Formula & Space group & System & Functional & Remark & Result \\
\hline
4H-CSi & P6₃mc, no. 186 & H-C pair (Hᵢ–Cᵢ), 4H polytype, charge +1, Cs symmetry, local vibrational mode: the highest of 6, mainly a stretch of C-H & HSE06 at r2SCAN's lattice & - & harmonic vibrational wavenumber 2978 1/cm \\
gaseous TiF2 & - & name: titanium difluoride & ωB97M-V//ωB97X-D3(BJ) & - & Ti 4s character of the vertically ionized orbital 47 %; Ti 3d character of the vertically ionized orbital 45 %; proportion of the orbital losing an electron on vertical ionization that is not described by the free atoms' occupied shells 4 %; RMS radius of the vertically ionized orbital 1.5 Å \\
hydroxylated wurtzite ZnO(0001), OH_br density = 5.6 nm⁻² (br = bridging) & - & reaction O-H* + GaMe3 → O-GaMe2* + CH4 (first ligand exchange), slab model with a 1.08 nm² lateral cell & transition-state theory on ωB97M-V//r2SCAN+rVV10 & r2SCAN+rVV10 missed its lab check on barriers; a more strongly bound state lies off this path; the polar slab has an unscreened field & log₁₀ of the first-order rate constant for reaction from the adsorbed state, in s⁻¹, at 100 °C -5.0; log₁₀ of the first-order rate constant for reaction from the adsorbed state, in s⁻¹, at 200 °C -1.3; log₁₀ of the first-order rate constant for reaction from the adsorbed state, in s⁻¹, at 300 °C 1.1; log₁₀ of the first-order rate constant for reaction from the adsorbed state, in s⁻¹, at 400 °C 2.8 \\
clean Ge(100)-p(2×2) with buckled dimers & - & surface Ge atom (bonded to 3 Ge, and to Cl of the adsorbate; 0.5 Å below the adsorbate-free surface's top heavy atom) beside reacted HCl (split into Cl (on Ge) and H (on Ge)), 0.78 nm⁻² coverage & PBEsol ΔSCF on r2SCAN+rVV10 geometries & a 3p hole stands in for the 3d one; other products may be lower & Ge 3d5/2 core-level binding energy (CLBE, from the surface's pre-adsorption vacuum level, aligned to one measured peak) 34.21 eV; ΔBE(Ge 3d5/2) vs. the substrate peak 0.39 eV \\
bare CoSi2(111), ending in a Si-Co-Si trilayer & - & O atom (in C4CoO4; bonded to C; O-C 1.18 Å) of reacted Co2(CO)8 (split into 2 × C4CoO4 (on Co and Si)), coverage 0.91 per nm² & r2SCAN ΔSCF on r2SCAN+rVV10 geometries & its lab check passed, but had no case like this; other products may be lower & EB(O 1s) (EF = 0, calibrated to one experimental line) 531.04 eV \\
initially bare monoclinic ZrO₂ (-111) surface at a HCl coverage of 10.5 nm⁻² & - & removal of one surface atom as H2O(g), periodic surface cell, 1.33 nm² in area & RPBE//r2SCAN+rVV10 & not checked against measurements; a rebuilt layer, which a real surface needn't reach; an upper bound & removal energy at the easiest site found, with any ligands taken from the surface 0.50 eV \\
decomposition of gaseous CF₃SO₃H⁻ (loosely associated fragments) into neutral CF₃SO₃ and the H⁻ anion & - & parent molecule: trifluoromethanesulfonic acid & ωB97M-V//ωB97X-D3(BJ) & not checked against measurements & E_diss at 0 K 5.62 eV \\
second intermediate in the aqueous oxidation of the Si-H bond of Si(SiH3)(NH2)(OH)-H (a cluster model of silicon with nitrogen) by H2O2 & - & 3 further explicit waters, etchant at 1 mol/L, multistep oxidation; at this point: adduct & ωB97M-V/SMD//B3LYP-D4 & - & Wiberg bond index (WBI) for the Si-H bond to the departing group 0.85; IAO partial charge of the central Si 1.19 e; IAO charge on the leaving H -0.22 e \\
SiH3CH3 adsorbed on Si-terminated TiSi(210) (axes b < c < a) & - & - & rev-vdW-DF2 & - & d_min(Si–Ti), adsorbate Si to surface Ti 2.72 Å; shortest adsorbate-surface Si-Si bond length 2.86 Å; d_min(H–Ti), adsorbate H to surface Ti 1.85 Å; d_C–H of the adsorbed species 1.10 Å; d_C–Si of the adsorbed species 1.89 Å; maximum Si-H bond length within the adsorbate 1.64 Å \\
free-standing (010) slab of monoclinic (P21/c) HfO₂ with 6 cation layers & - & NH₃ adsorbed on both faces, 2 per 26 Å² on each & one-shot HSE06 on r2SCAN+rVV10 orbitals and geometries & this method missed its lab check; sensitive to the arrangement of H; the k-mesh can miss a band edge & mean bulk-based ionization potential (IP) of the top and bottom surfaces 5.46 eV \\
HfSiO4 & I41/amd & vacancy of O next to a vacancy of Si, in its lowest form at each charge & DD-r2SCAN & the supercell may bias an open shell's anisotropy; not checked against measurements & linear strain dependence of the formation energy under in-plane biaxial tension on (001), defect charge -3, Fermi level pinned at the valence band edge -89 meV/%; strain sensitivity of the defect formation energy under [100] uniaxial tensile stress, signed minimum over orientations (q = -3, Fermi level at VBM) -43 meV/%; maximum strain derivative of the defect formation energy over orientations, uniaxial tension along [100], charge state -3, Fermi level at the VBM -41 meV/% \\
a-In-Zn-O (cation ratio In:Zn = 5:1) & - & In atom (bonded to 6 O at 2.13 to 2.32 Å) (the higher in coupling of 2 such), defect-free quenched configuration #1 & r²SCAN & such values missed their lab check, which had only other elements; a learned potential made the glass & C_Q(¹¹⁵In) -150 MHz; asymmetry parameter of the nuclear quadrupole interaction 0.58 \\
the gas-phase dissociative electron attachment e⁻ + COBr → CBr⁻ + O & - & - & ωB97M-V//ωB97X-D3(BJ) & not checked against measurements & thermodynamic energy threshold E_thr at 0 K 6.20 eV \\
Si-I & - & O-C pair (Oᵢ–Cᵢ), charge +1, Cs symmetry, local vibrational mode: the 4th highest of 4 & r²SCAN & - & Δω_harm (¹⁶O → ¹⁸O at the defect O) -5.4 1/cm; Δω_harm (²⁸Si→³⁰Si, one Si at 1.77 Å from defect O) -8.3 1/cm \\
gas-phase dissociation InMe(OEt)⁻ → In(OEt)⁻ + CH3 & - & - & ωB97M-V//ωB97X-D3(BJ) & not checked against measurements & E_diss at 0 K 2.28 eV \\
CH₃CCH* → CH₂CCH* + H* on Rh(211) & - & - & harmonic transition-state theory on rev-vdW-DF2 & this method missed its lab check on barriers & decadic logarithm of the forward rate coefficient in s⁻¹ at 200 °C 7.8; decadic logarithm of the forward rate coefficient in s⁻¹ at 300 °C 8.6; decadic logarithm of the forward rate coefficient in s⁻¹ at 400 °C 9.2; log₁₀(k_−1/s⁻¹), reverse step, per site with θ = 1 for each reacting adsorbate, T = 300 °C 7.3; reactive sticking coefficient at 300 °C (log10) 0.0 \\
acid dissociation equilibrium C₄H₆O₆ ⇌ H⁺ + C₄H₅O₆⁻ in aqueous solution & - & ligand, in any protonation state: L-tartrate & ωB97M-V/SMD//B3LYP-D4 with no outer waters and a literature proton hydration energy & this method missed its lab check; the method's mean absolute error on like measurements is 3.0 log units & acid dissociation constant (pKa) at 25 °C 1.7; standard reaction free energy ΔG° at 25 °C 9.8 kJ/mol \\
GaN(10-10) passivated with one NH₂ group on every outermost Ga and one H atom on every outermost N & - & band of the N-H stretch of weakly hydrogen-bonded NH bonded to three Ga (6 modes per cell), computational cell 1.0 nm² in area & r2SCAN+rVV10 & rough for a hydrogen-bonded group & anharmonic wavenumber estimated from a Morse potential 3156 1/cm \\
gaseous InHMe2 & - & name: hydridodimethylindium & r2SCAN-D4//ωB97X-D3(BJ) & not checked against measurements & first vertical ionization energy 9.01 eV; adiabatic ionisation energy 8.12 eV; adiabatic electron affinity 0.42 eV; VDE of the anion 1.06 eV \\
CH₂C(O)CHCO + O → CHC(O)CHCO + OH reaction with all species adsorbed on Co(0001) & - & - & harmonic transition-state theory on optB88-vdW//rev-vdW-DF2 & the same calculation in rev-vdW-DF2 missed its lab check on barriers & log10(kf/s⁻¹) at 200 °C, per site at unit coverages -1.4; log10(kf/s⁻¹) at 300 °C, per site at unit coverages 1.1; log10(kf/s⁻¹) at 400 °C, per site at unit coverages 2.9; log₁₀(k_−1/s⁻¹), reverse step, per site with θ = 1 for each reacting adsorbate, T = 300 °C 6.2 \\
the gas-phase dissociative ionization e⁻ + CHFBr2 → CHBr2⁺ + F + 2 e⁻ & - & - & ωB97M-V//ωB97X-D3(BJ) & - & thermodynamic energy threshold E_thr at 0 K 12.68 eV \\
α-cristobalite SiO2(101) with 4.9 single silanols per nm² & - & reaction O-VOCl2* + H2O → O-VOCl(OH)* + HCl (co-reactant's ligand exchange; following O-H* + VOCl3 → O-VOCl2* + HCl; the grafted V is bonded to one O of the surface), 1.63 nm² cell & transition-state theory on r2SCAN+rVV10 & this method missed its lab check on barriers; the products lie above the transition state & log₁₀ of the first-order rate constant for reaction from the adsorbed state, in s⁻¹, at 300 °C 7.1; log₁₀ of the first-order rate constant for reaction from the adsorbed state, in s⁻¹, at 400 °C 7.8 \\
amorphous InGaZnO4 of low density (5.24 g/cm³) & - & In atom (neighbours O at 2.00, 2.18, 2.21 and 2.22 Å; nearest metal In at 3.03 Å; 2.19 Å from the defect) with the most spin in its sphere at an O vacancy (charge +1; the missing O was bonded to 2 In and 2 Zn; nearest metals In at 2.2 Å, Zn at 2.4 Å, In at 2.5 Å, Zn at 2.6 Å and Ga at 3.7 Å) & LAK on r2SCAN geometries & not checked against measurements; a learned potential made the glass; the isotropic part lacks core polarization; this form is never the stable one in HSE06 & isotropic hyperfine constant A_iso of ¹¹⁵In 2298 MHz; ¹¹⁵In hyperfine interaction along the principal axis of weakest coupling 2232 MHz; principal value of A(¹¹⁵In) with the second-largest magnitude 2240 MHz; ¹¹⁵In HFCC (largest-magnitude principal component) 2421 MHz \\
H adsorbed on clean AlN(10-10), coverage 6.5 nm⁻² & - & reaction H(g) → H(surface), periodic surface cell, 0.93 nm² in area & rev-vdW-DF2//r2SCAN+rVV10 & not checked against measurements & average ΔE of reaction over the coverage range from zero to the present coverage -3.24 eV \\
solid Hf(C16H20)(BH4)2 (C16H20 has SMILES CC(C)(c1ccc[cH-]1)C(C)(C)c1ccc[cH-]1) & - & hypothetical molecular crystal built by substitution into the Zr analogue's structure, P-1, 2 f.u. per primitive cell & rev-vdW-DF2 & - & average Hf-C bond distance 2.481 Å; average Hf-B bond distance 2.550 Å; shortest non-bonded B...H distance between molecules 2.75 Å; shortest non-bonded C...H distance between molecules 2.74 Å; closest approach of carbon atoms in different molecules 3.34 Å \\
amorphous Al2O3 with 7.2 OH per nm², carrying the product of O-H* + Ru(PhEt)(Et-chd) → O-Ru(PhEt)(Et-chd·H)* & - & reaction Ru(PhEt)(Et-chd·H)* + H2 → Ru(Et-chd·H)(H2)* + PhEt (with further changes of bonds), 1.11 nm² cell, gas at 10 Pa & transition-state theory on r2SCAN+rVV10 & not checked against measurements; a higher saddle may lie on the way; a lower path may exist; one patch of a glass that a learned potential made; the slab has a lower form & activation energy for reaction out of the adsorbed state from the Arrhenius equation at 250 °C 0.26 eV; base-10 logarithm of the Arrhenius A factor for reaction from the adsorbed precursor state in s⁻¹ at 250 °C 11.7; lg(k/s⁻¹) for the reaction starting from the adsorbed state, 250 °C 9.1; log10 of the reaction probability per impingement at T = 250 °C -3.5 \\
interstitial oxygen in amorphous indium zinc oxide (In:Zn = 1:3) & - & at a site where it rests at charge 0 as a peroxide ion, with O bonded to Zn at 2.06 Å, Zn at 2.06 Å, In at 2.40 Å, and O bonded to Zn at 1.96 Å, Zn at 2.16 Å, Zn at 2.24 Å & HISS & a learned potential made the glass; not checked against measurements, and a related check on crystals missed; a single hole may be bound too weakly; one site in one model; includes a lasting rearrangement of the glass; a lower form of another sort isn't counted & trap depth Ec − Et (−1/−2) 2.14 eV; trap level Et − Ev (−1/−2) 0.88 eV \\
β1-InMg₃ & - & crystal structure from r2SCAN & HSE & - & ballistic conductance per unit area across the (0001) plane 0.587 ×10¹⁵ S/m²; ballistic conductance per unit area across the (10-10) plane 0.572 ×10¹⁵ S/m²; ballistic conductance per unit area across the (11-20) plane 0.575 ×10¹⁵ S/m²; ballistic conductance per unit area across the (10-11) plane 0.577 ×10¹⁵ S/m² \\
polar orthorhombic ZrO₂ (space group 29) with cation-site Ba at 3.12% and compensating O vacancies on 1.56% of the O sublattice & - & (001) film, εxx = εyy = +3%, single SQS cell (Zr₃₁BaO₆₃) & r2SCAN+rVV10 & - & average QTAIM atomic charge of Ba 1.54 e; average QTAIM atomic charge of Zr 2.68 e; average QTAIM atomic charge of O -1.35 e \\
gas-phase reaction Ge(NEtMe)2 → GeH(NEtMe) + MeN=CHMe & - & - & ωB97M(2)//PBE0-D3(BJ) & not checked against measurements & enthalpy of activation at 298 K (one step) 156.0 kJ/mol \\
BN & F-43m, no. 216 & As interstitial (Asᵢ), q = +3, without phonon-carrier scattering & HSE06 (partly with r2SCAN force constants) + T-matrix and Boltzmann transport & the same calculation in r2SCAN missed its lab check on dopants that give free carriers; the defect's scattering is probably a little low & κph (T = 300 K, n_def = 1 × 10¹⁷ cm⁻³) 897 W m⁻¹ K⁻¹; κph (T = 300 K, n_def = 1 × 10¹⁸ cm⁻³) 837 W m⁻¹ K⁻¹; lattice thermal conductivity (LTC) with 1 × 10^19 defects/cm^3 at T = 300 K 586 W m⁻¹ K⁻¹; lattice thermal conductivity at 300 K for a defect concentration of 1 × 10²⁰ cm⁻³ 240 W m⁻¹ K⁻¹ \\
w-AlN:La with La at 25% of cation sites, filling adjacent (0001) cation layers successively & - & stress-free Al₃₆La₁₂N₄₈ supercell, coherent polarization reversal via the layered hexagonal structure & GGA-PBEsol & not checked against measurements; the saddle didn't fully converge & ferroelectric switching barrier 266.0 meV per formula unit \\